Computed values

Crystal	Space group	Theory	Calculated band gap [eV]
monoclinic Sc₄FeBi	C2/c	r²SCAN+SOC	0.00
orthorhombic Fe₈Ga	Immm	HSE06	0.00